Simulation summary

compound & space group & experiment & functional & remark & E_form [eV/atom] \\
\hline
Ti2MoWFe8 & P3m1 & - & PET-OMat-S (machine-learned potential) & - & -0.14 \\
InGa2AlP4 & Pm & - & GGA-PBE & - & -0.40 \\
olivine-type CaMnGeO4 & - & - & PBE+U & - & -2.57 \\
TiMoSe4 & P-6m2 & - & PBE+D3(BJ) & - & -0.82 \\
Au9In2Sn & P-3m1 & - & GGA-PBEsol & - & -0.11 \\
CuPt-ordered Ga2PAs & R3m & - & PET-OMat-S+D3(BJ) (machine-learned potential) & - & -0.34 \\
Sc2AlSb3 & P-6m2 & - & r²SCAN & doubtful: it includes the strain energy of another functional's geometry & -0.61 \\
LaTe & P63mc & LaTe (Fm-3m): formation enthalpy = -279.2 kJ/mol (298 K, Knudsen effusion mass spectrometry) & PET-MAD-S 1.6 (machine-learned potential) & - & -1.26 \\
WMoCo5Ir & Amm2 & - & PET-OMat-S (machine-learned potential) & - & -0.13 \\
SnGe4SiN8 & R3m & - & LDA & doubtful: it includes the strain energy of another functional's geometry & -0.42 \\
PdPt5 & P-6m2 & - & GGA-PBE & - & 0.04 \\
BAl7N8 & Cm & - & r²SCAN & doubtful: it includes the strain energy of another functional's geometry & -1.53 \\